Calculations on the band of the O-H stretch of hydrogen-bonded OH bonded to Si (the higher in wavenumber of 2 such; 2 modes per cell) at the reacting site before the step O-H* + (O)2Hf(C5H5)(NMe2)* → (O)3Hf(C5H5)* + HNMe2 (earlier: HfCp(NMe2)3 binds at O-H and loses NMe2 as HNMe2, then the grafted group loses NMe2 as HNMe2 to another O-H) on a-SiO2 terminated by OH at an areal density of 4.1 nm⁻² (1.5 nm² surface cell) with r2SCAN+rVV10 (remark: one small patch, and a learned potential made the glass) yield a mean length of the stretching bonds of 0.971 Å, a Cartesian force constant between the bond's two atoms (along the bond) of 45.0 eV/Å² and a hydrogen-bond length from H to O of 1.98 Å.